According to r²SCAN ΔSCF on r²SCAN+rVV10 geometries, a Si atom (in H7NSi3; bonded to 2 H and N, and to Ni of the surface) of reacted trisilylamine (split into H7NSi3 (on Al and Ni) and 2 × H (on Ni)) on bare NiAl(110) (coverage 1.08 per nm²) (remark: not checked against measurements; other products may be lower) has a ΔBE(Si 2p3/2) vs. Si bonded to 3 H and N in SiH3(NSi2H6)(g) (adsorbate-free surface work function added) of -2.07 eV, an initial-state part of the Si 2p3/2 shift (relative to Si bonded to 3 H and N in gaseous SiH3(NSi2H6), after adding the adsorbate-free surface's work function) of 0.90 eV and a final-state (screening) part of the Si 2p3/2 shift (relative to Si bonded to 3 H and N in gaseous SiH3(NSi2H6), after adding the adsorbate-free surface's work function) of -2.97 eV.
At the DFT-r2SCAN level, a Zn atom (neighbours O at 1.85, 1.97 and 2.02 Å; nearest metal Zn at 2.97 Å; 4.24 Å from the defect) at an O vacancy holding one H (charge 0; as H on metal; the missing O was bonded to 1 In and 2 Ga; nearest metals Ga at 1.7 Å, In at 2.3 Å, Ga at 2.5 Å, Ga at 3.5 Å and Zn at 3.6 Å) in amorphous InGaZnO4 of low density (5.53 g/cm³) (remark: not checked against measurements; a learned potential made the glass; it may ionize in a larger cell; the isotropic part lacks core polarization; this form is never the stable one in HSE06) shows a zinc-67 isotropic hyperfine constant of 121 MHz, a smallest-magnitude principal value of the ⁶⁷Zn hyperfine tensor of 112 MHz, a ⁶⁷Zn HFC tensor principal value of intermediate magnitude of 115 MHz and a largest-magnitude principal value of the ⁶⁷Zn hyperfine tensor of 134 MHz.
According to DFT-r2SCAN, monoclinic (P21/c) HfO2 with Gd on 6.25% of the cation sites and compensating vacancies on 1.56% of the O sites (clamped to the polar phase's (001) plane at -2% biaxial strain, in its own lowest orientation, one quasi-random Hf30Gd2O63 cell) (remark: not checked against measurements) has a shortest pseudocubic lattice parameter of 4.948 Å, an intermediate axis length of the pseudocubic unit cell of 5.162 Å and a length of the longest pseudocubic cell edge of 5.401 Å.
At the DD-r²SCAN level, hafnium-site zirconium in polar orthorhombic HfO2 in Pca2_1 (in its lowest form at each charge) (remark: not checked against measurements) shows a (-1/0) defect level above the top of the valence band of 6.15 eV, a pressure coefficient of the (0/-1) charge transition level with respect to the valence band edge of 20 meV/GPa and a pressure coefficient of EC − ε(0/-1) of -9 meV/GPa.